First-principles data

Crystal & Case & Functional & Remark & log10 k_des (k_des in s⁻¹) for the gaseous product at 250 °C & log₁₀ of the forward reaction rate per surface site (s⁻¹) at 250 °C, back reaction ignored \\
\hline
a-SiO₂ (4.1 OH/nm²) & reaction O-H* + Ru(EtCp)2 → O-Ru(EtCp)* + EtCpH (Ru(EtCp)2 = bis(ethylcyclopentadienyl)ruthenium) at a full inhibitor layer of (3-aminopropyl)triethoxysilane (bound by APTES + H* → SiC7H18NO2* + C2H6O; 1.4 per nm²), less one molecule per cell,, 1.45 nm² cell, gas at 10 Pa & transition-state theory on r2SCAN+rVV10 & not checked against measurements; one patch of a glass that a learned potential made; the slab has a lower form; with estimated vibrations & 3.0 & -15.8 \\